TaS2, sheet; DFT (PBE); E_vac − EF: 5.0 eV
SnZrS2Se2, 2D sheet; DFT (PBEsol) (remark: doubtful); E_vac − EF: 6.0 eV
TiBr3, 2D sheet, +0.75% uniaxial strain along a shortest lattice vector; DFT (PBE); E_vac − EF: 4.8 eV
NbS2, 2D sheet, on the lattice of VS2; DFT-LDA; E_vac − EF: 6.2 eV
WNbS2Se2, 2D sheet; DFT (PBEsol); E_vac − EF: 5.7 eV
CoNiBr4, 2D sheet; vdW-DF-cx; E_vac − EF: 5.8 eV
FeOCl, 2D sheet; AM05 (remark: not the ground state); E_vac − EF: 6.1 eV
TiSnSe4, sheet, +1.5% biaxial strain in its plane; r2SCAN meta-GGA; E_vac − EF: 6.1 eV
PdTaNbSe6, 2D sheet, +4.8% biaxial strain in its plane; DFT (PBE); E_vac − EF: 5.2 eV
SnVS2Se2, sheet; DFT-LDA; E_vac − EF: 5.8 eV
MoZrTaTe6, 2D sheet; DFT (PBE); E_vac − EF: 4.6 eV
TiZrPTe2, 2D sheet, +1.2% uniaxial strain in its plane, at right angles to a shortest lattice vector; DFT (PBEsol); E_vac − EF: 5.0 eV